Formula & Space group & System & Functional & Remark & Result \\
\hline
AuBi2 & Fm-3m & on the lattice of AuIn2 & PBE & - & N(E) within ~0.2 eV of EF 0.229 states/eV per atom; ⟨vF⟩ 14.24 10⁵ m/s; G_VRH 7.44 GPa; E_VRH 21.93 GPa; elastic stiffness c11 171.1 GPa; elastic stiffness c12 124.5 GPa \\
InLi₂Sb & P4/mmm & +0.8% (001) biaxial strain & SCAN & doubtful: the k-mesh, or the interpolation on it, may be too coarse & V/N 20.0 Å^3/atom \\